surface-hydroxylated α-Al₂O₃(0001) with bridge-bonded OH at an areal density of 15.3 nm⁻², band of the Al-O stretch of OH bonded to two Al (mixed with the motion of the slab's own bonds; one mode per cell) at the reacting site after the step O-H* + SiMe2(NMe2)2 → O-SiMe2(NMe2)* + HNMe2, 1.4 nm² supercell | PBEsol (remark: not checked against measurements; the product may have lower forms; less sure, as it couples to atoms that were held; rough, from few k-points) | IR intensity per cell summed over both in-plane directions 70 km/mol
Si(110) surface with all other sites capped by H, band of the antisymmetric deformation of CH3 bonded to Si (2 modes per cell) at the reacting site before the step SiH2CH3* → SiH* + CH4(g) (at two bonded surface atoms (Si-SiH2CH3 and Si-H)), 1.3 nm² supercell | r2SCAN+rVV10 (remark: not checked against measurements; this method's intensities are noisy on Si and Ge, and weak ones by twofold or more) | IR intensity per cell with the field normal to the surface 3.5 km/mol
hydroxylated monoclinic HfO₂(1̄11) slab carrying 2.3 bridging and 2.3 terminal OH groups per square nanometer, band of the antisymmetric deformation of CH3 bonded to Si (6 modes per cell) at the reacting site after the step O-H* + SiMe3Cl → O-SiMe3* + HCl, 1.3 nm² supercell | rev-vdW-DF2 (remark: not checked against measurements; the product may have lower forms) | IR intensity per cell with the field normal to the surface 6.0 km/mol
OH/H-terminated Ge(100)-(2×1) (one of each per dimer, all OH on the same side of the dimer row), band of the antisymmetric C-H stretch of CH3 bonded to Si (6 modes per cell) at the reacting site after the step O-H* + SiMe3(NMe2) → O-SiMe3* + HNMe2, 1.3 nm² supercell | PBEsol (remark: not checked against measurements; the product may have lower forms; rough, from few k-points) | IR intensity per cell summed over both in-plane directions 24 km/mol
amorphous Si3N4 with 4.3 F and 4.3 NH per nm², band of the Si-F stretch of F bonded to Si (mixed with the Si-N stretch of NH bonded to two Si; motion of the slab's own bonds; the higher in wavenumber of 2 such; 2 modes per cell), 1.2 nm² supercell | PBEsol (remark: not checked against measurements; one small patch, and a learned potential made the glass; rough, from few k-points) | IR intensity per cell summed over both in-plane directions 520 km/mol
α-cristobalite SiO2(101) with 4.9 single silanols per nm², band of the Si-O stretch of OH bonded to Si (the lower in wavenumber of 2 such; one mode per cell) at the reacting site after the step O-SiH3* + H2O → O-SiH2(OH)* + H2 (earlier: SiH3(NiPr2) binds at O-H and loses NiPr2 as HNiPr2), 1.6 nm² cell | PBEsol (remark: not checked against measurements; the product may have lower forms; rough, from few k-points) | IR intensity per cell summed over both in-plane directions 27 km/mol
bare Ru(0001), band of the rock of CH3 bonded to C (mixed with the C-C stretch of CH3 bonded to C; the lower in wavenumber of 2 such; one mode per cell) at the reacting site after the step EtSH → SEt* + H* (EtSH dissociates at a bond to H), 1.0 nm² cell | rev-vdW-DF2 (remark: not checked against measurements; the product may have lower forms) | IR intensity per cell with the field normal to the surface 4.9 km/mol
hydroxylated bixbyite In2O3(111), with 3.4 bridging OH per nm², band of the O-H stretch of OH bonded to three In (3 modes per cell) at the reacting site before the step O-H* + HfCl4 → O-HfCl3* + HCl, 1.8 nm² cell | PBEsol (remark: not checked against measurements; rough, from few k-points) | IR intensity per cell summed over both in-plane directions 3.0 km/mol
(0001)-oriented SiC (4H polytype) with one hydrogen atom bonded to each uppermost silicon atom, band of the rock of CH3 bonded to Si (the 3rd highest in wavenumber of 3 such; one mode per cell) at the reacting site after the step Si-H* + SiMe3(NMe2) → Si-SiMe3* + HNMe2, 1.0 nm² supercell | PBEsol (remark: not checked against measurements; the product may have lower forms; rough, from few k-points) | IR intensity per cell summed over both in-plane directions 0.0 km/mol
clean Si0.5Ge0.5(001)-2×1, band of the bend of SiH bonded to two Cl and Si (the lower in wavenumber of 2 such; one mode per cell) at the reacting site after the step SiH2Cl2(g) → SiHCl2* + H* (at the two atoms of one dimer (bare Si and bare Si)), 2.5 nm² supercell | PBEsol (remark: not checked against measurements; the product may have lower forms) | IR intensity per cell with the field normal to the surface 65 km/mol
bare Cu(111) surface, band of the twist of CH2 bonded to C and S (mixed with the rock of CH3 bonded to C; the lower in wavenumber of 2 such; one mode per cell) at the reacting site after the step EtSH → SEt* + H* (EtSH dissociates at a bond to H), 0.9 nm² supercell | r2SCAN+rVV10 (remark: not checked against measurements; the product may have lower forms) | IR intensity per cell with the field normal to the surface 0.3 km/mol
saturated AlN(101̄0) with one Al–NH₂ bond per topmost Al and one N–H bond per topmost N, band of the bend of NH bonded to three Al (the 3rd highest in wavenumber of 3 such; 2 modes per cell) at the reacting site after the step N-H* + HfCl4 → N-HfCl3* + HCl, 0.9 nm² supercell | rev-vdW-DF2 (remark: not checked against measurements; the product may have lower forms) | IR intensity per cell with the field normal to the surface 7.5 km/mol